PBEsol on HSE06 geometries predicts that the F_O–V_Y complex in cubic yttrium(III) oxide (charge -1, spin 1/2, on the Y site with 6 O at a mean 2.28 Å, about C1 symmetry, nucleus: Y with 6 O at 2.21 to 2.37 Å, 2.28 Å from the atom with the most spin) (remark: this charge is never the stable one; the isotropic part lacks core polarization) has a ⁸⁹Y Fermi contact coupling a_iso of 6.38 MHz and an Y-89 axial HFCC b (A∥ = a_iso + 2b) of -0.18 MHz.